DFT results

| Compound | Case | Method | Remark | Result |
|---|---|---|---|---|
| amorphous SiO2 containing one OH for every six silicon atoms (simulated as Si36O75H6) | reaction Si-O + HF → Si-F + H-O of one molecule with one Si-O bond, at one 1.62 Å bond picked for a low product, with the attacked Si bonded to 4 O, and the leaving O to 2 Si at an angle of 138° to the bond | PBE0-D3(BJ) on r2SCAN+rVV10 geometries | the same calculation in r2SCAN+rVV10 missed its lab check on reaction energies; the glass is a bond-switching model | overall reaction energy from the free gas molecule and guest-free glass to the product (negative if downhill) -0.69 eV |
| reaction CH* → C* + H* on Al-terminated θ-CuAl2(001) | - | optB88-vdW//rev-vdW-DF2 | not checked against measurements | ΔE_rxn (species adsorbed separately) 1.06 eV |
| dried non-crystalline SiO2 featuring exposed, strained Si sites and free OH groups at an areal density of 1.4 nm⁻² | reaction Hf(NEtMe)4 → Hf(NEtMe)3* + NEtMe* (with further changes of bonds, opening one of the surface's Si-O bonds; Hf(NEtMe)4 = tetrakis(ethylmethylamido)hafnium), 1.45 nm² cell | r2SCAN+rVV10 | not checked against measurements; one patch of a glass that a learned potential made; other bonds change too; the slab has a lower form | annealed-surface reaction energy, separated reactants to adsorbed products -6.01 eV |
| the reaction CH2CO* + O* → CHCO* + OH* on Pt(111) | - | rev-vdW-DF2 | not checked against measurements | ΔE_rxn (species adsorbed separately) -0.03 eV |
| dissociation of adsorbed Ta(NH2)Cl to adsorbed TaCl and NH2 on N-terminated ε-TaN(10-11) | - | RPBE//rev-vdW-DF2 | this method puts whole depositions too far uphill | ΔE_rxn (species adsorbed separately) -0.06 eV |
| a-SiC:H with 42 at.% H (modeled as Si40C44H60) | reaction Si-C + NH3 → Si-NH2 + H-C of one molecule with one Si-C bond, at one 1.9 Å bond picked as typical, with the attacked Si bonded to 4 C, and the leaving C to 2 H and 2 Si at angles of 106°, 108° and 109° to the bond | PBE0-D3(BJ) on r2SCAN+rVV10 geometries | the same calculation in r2SCAN+rVV10 missed its lab check on reaction energies; the glass is a bond-switching model | overall reaction energy from the free gas molecule and guest-free glass to the product (negative if downhill) 1.73 eV |
| non-crystalline Si3N4 with 4.3 surface NH2 and 4.3 surface NH per square nanometer | reaction N-H* + HfCl4 → N-HfCl3* + HCl at a full inhibitor layer of butylamine (bound by BuNH2 → C4H11N*; 1.7 per nm²), 1.16 nm² cell | r2SCAN+rVV10 | not checked against measurements; its edge-sharing tetrahedra may be unusually reactive; one patch of a glass that a learned potential made; the slab has a lower form | net reaction energy with reactants and products at infinite separation -1.22 eV |
| CH3OH* → CH3* + OH* on Si-terminated Mo3Si(110) | - | r2SCAN+rVV10//rev-vdW-DF2 | not checked against measurements | ΔE_rxn (species adsorbed separately) -1.08 eV |
| conversion of adsorbed MoF5 and adsorbed aluminum into adsorbed MoF4 and adsorbed AlF on Mo(110) | - | optB88-vdW//rev-vdW-DF2 | this method puts whole depositions too far uphill | ΔE_rxn (species adsorbed separately) -1.30 eV |
| bare tungsten (110) facet | etch step ClF3(g) → Cl (on 3 W) + F (on 1 W) + 2 F (each on 2 W) (ClF3 breaking its Cl-F bond), 1.13 nm² cell | rev-vdW-DF2//r2SCAN+rVV10 | not checked against measurements | energy change from the separated reactants to the product -11.96 eV |
| CH2C(O)O* dissociation to CH2CO* + O* at the (111) surface of copper | - | optB88-vdW//rev-vdW-DF2 | not checked against measurements | ΔE_rxn (species adsorbed separately) 1.01 eV |
| reaction Ir(cod)(Cp)* → Ir(cyclo[CCHCHCHCH])(cod)* + H* on Ir(111) | cod: 1,5-cyclooctadiene | RPBE//rev-vdW-DF2 | this method puts whole depositions too far uphill | ΔE_rxn (species adsorbed separately) -1.84 eV |
| SiI3CH3_ads → SiI2CH3_ads + I_ads on silicon-terminated TaSi2(10-12) | - | rev-vdW-DF2 | not checked against measurements; the surface itself rearranges | ΔE_rxn (species adsorbed separately) -1.51 eV |
| otherwise H-passivated Ge(001)-2×1 surface | reaction SiH2Cl* → SiH* + HCl(g) (elimination from an adsorbed fragment; the group's Cl leaves with one of its own H atoms) at the two atoms of one dimer (Ge-SiH2Cl and Ge-H), 2.56 nm² cell | RPBE//r2SCAN+rVV10 | not checked against measurements | reaction energy including product desorption 2.46 eV; reaction energy ΔE before by-product desorption, products adsorbed 2.58 eV; desorption energy of the gaseous product -0.13 eV |
| conversion of adsorbed CH3CN and adsorbed oxygen into adsorbed CH2CN and adsorbed OH on Ni(111) | - | optB88-vdW//rev-vdW-DF2 | not checked against measurements | ΔE_rxn (species adsorbed separately) 0.60 eV |
| surface reaction CH2CHCH* → CH2CHC* + H* on the Si-terminated PtSi(011) surface (axes b < a < c) | - | rev-vdW-DF2 | not checked against measurements | ΔE_rxn (species adsorbed separately) 1.07 eV |
| reaction RuO(Cp)* → RuO* + (Cp)* on Ru(10-11) | - | rev-vdW-DF2 | this method puts whole depositions too far uphill | ΔE_rxn (species adsorbed separately) -0.47 eV |
| the reaction cyclo[CH(SiI)CHCHCHCH]* → (Cp)* + SiI* on Si-terminated tetragonal MoSi2(112) | - | optB88-vdW//rev-vdW-DF2 | not checked against measurements; the surface itself rearranges | ΔE_rxn (species adsorbed separately) 0.48 eV |
| the reaction CH3C* → CH3* + C* on Al/Sc-terminated Al3Sc(111) | - | r2SCAN+rVV10//rev-vdW-DF2 | not checked against measurements; an adsorbed atom has sunk below the surface | ΔE_rxn (species adsorbed separately) -0.43 eV |
| reaction CNH* → NH* + C* on Ni/Si-terminated NiSi(010) (axes b < a < c) | - | optB88-vdW//rev-vdW-DF2 | not checked against measurements | ΔE_rxn (species adsorbed separately) -0.79 eV |
| surface reaction SiClN(C(CH3)(NCH3))(CH3)(ads) → Me-amd(ads) + SiCl(ads) on NiSi2(111) (Si termination) | Me-amd: N,N'-dimethylacetamidinate | RPBE//rev-vdW-DF2 | not checked against measurements | ΔE_rxn (species adsorbed separately) -0.06 eV |
| bare MgO(100) | etch step *OH + *OH → *O + H2O(g) (H2O forming from OH and a neighbouring OH; once the site has reacted with 2 HCl), 1.41 nm² cell | RPBE//r2SCAN+rVV10 | not checked against measurements; the initial surface may have a lower form | energy change on reaction to the separated products 1.00 eV; reaction energy (to the adsorbed products, before desorption) 1.40 eV |
| the reaction Ta(CH3)Cl* → Ta(CH3)* + Cl* on Al-terminated Al3Ta(110) | - | RPBE//rev-vdW-DF2 | this method puts whole depositions too far uphill | ΔE_rxn (species adsorbed separately) 0.65 eV |
| surface reaction CH3OH(a) → CH3(a) + OH(a) on Si-terminated MnP-structured RhSi(011) (axes b < a < c) | - | RPBE//rev-vdW-DF2 | not checked against measurements | ΔE_rxn (species adsorbed separately) -1.80 eV |
| P-doped silica glass (PSG, atomic P/Si = 1/8, Si32P4O74 supercell) | reaction Si-O + HCl → Si-Cl + H-O of one molecule with one Si-O bond, at one 1.63 Å bond picked for a low product, with the attacked Si bonded to 4 O, and the leaving O to 2 Si at an angle of 137° to the bond | r2SCAN+rVV10 | this method missed its lab check on reaction energies; the glass is a bond-switching model | overall reaction energy from the free gas molecule and guest-free glass to the product (negative if downhill) -0.27 eV |
| otherwise clean Al0.5Ga0.5N(10-10) surface | reaction H* + H* → H2(g) (recombinative desorption) at two bonded surface atoms (Ga-H and N-H), 1.27 nm² cell | HSE06-D3(BJ)//r2SCAN+rVV10 | not checked against measurements; one random arrangement of the alloy | reaction energy including product desorption 2.00 eV; reaction energy ΔE before by-product desorption, products adsorbed 1.80 eV; desorption energy of the gaseous product 0.20 eV |
| amorphous Ta2O5 with 4.7 OH per nm² | reaction Ru(tmm)(CO)3 → Ru(tmm)(CO)2* + CO (Ru(tmm)(CO)3 = tricarbonyl(trimethylenemethane)ruthenium) at a full inhibitor layer of butanethiol (bound by BuSH + OH* → C4H9S* + H2O; 3.1 per nm²), 1.27 nm² cell | r2SCAN+rVV10 | not checked against measurements; one patch of a glass that a learned potential made; the slab has a lower form | final-state energy with products adsorbed, relative to reactants at infinite separation 0.98 eV; net reaction energy with reactants and products at infinite separation 1.00 eV |
| H loss from cyclo[CH2CHCHCHCH2CHCHCH]* to the surface, giving cyclo[CCHCH2CHCHCHCH2CH]* + H*, on Rh(111) | - | rev-vdW-DF2 | not checked against measurements | ΔE_rxn (species adsorbed separately) 0.06 eV |
| otherwise unpassivated Si(001)-(2×1) with Ge in the topmost layer | reaction SiH2Cl* → SiH2* + Cl* (decomposition of an adsorbed fragment; the group's Cl moves to a surface Ge atom that is three or more bonds from its site, and its Si atom bonds to a surface Ge atom that is two bonds from its site) at the two atoms of one dimer (Ge-SiH2Cl and Ge-Cl), 2.36 nm² cell | r2SCAN+rVV10 | not checked against measurements; a state with two lone dangling bonds may have a lower, spin-polarized form | reaction energy 0.30 eV |
| a-HfO2 (6.7 OH/nm²) | reaction [C5H9O2]* + HfCp(NMe2)3 → NMe2* + [C5H9O2]Hf(C5H5)(NMe2)2* (HfCp(NMe2)3 = (cyclopentadienyl)tris(dimethylamido)hafnium) at a full inhibitor layer of pivalic acid (bound by tBuCOOH + OH* → C5H9O2* + H2O; 3.3 per nm²), less one molecule per cell,, 1.19 nm² cell | HSE06-D3(BJ)//r2SCAN+rVV10 | not checked against measurements; a product has no bond to the surface, and might desorb; one patch of a glass that a learned potential made | final-state energy with products adsorbed, relative to reactants at infinite separation -1.00 eV |
| Si(111) covered by 1 ML H (one per top Si atom) | etch step (*Si)GeCl3 + Cl(g) → *Si• + GeCl4(g) (Cl• breaking the last Ge-Si back bond, from the Ge side), 1.15 nm² cell | HSE06-D3(BJ)//r2SCAN+rVV10 | not checked against measurements; its electronic state is in doubt; without the halogen atom's spin-orbit coupling | energy of the adsorbed products relative to the separated reactants, before desorption -1.17 eV |
| borophosphosilicate glass (Si28B6P4O75, B:P:Si = 3:2:14) | reaction Si-O + HF → Si-F + H-O of one molecule with one Si-O bond, at one 1.6 Å bond picked for a low transition state, with the attacked Si bonded to 4 O, and the leaving O to 2 Si at an angle of 138° to the bond | r2SCAN+rVV10 | this method missed its lab check on reaction energies; the glass is a bond-switching model | overall reaction energy from the free gas molecule and guest-free glass to the product (negative if downhill) -0.36 eV |